Calculated properties

tetragonal Sr₂Cu₂MgO₂Se₂ [I4/mmm, #139] was studied in GAM, where its cell volume per atom equals 18 Å^3/atom.

monoclinic Mo₄ZrSTe₉ [Cm, #8] was studied in rVV10, where its cell volume per atom equals 27 Å^3/atom.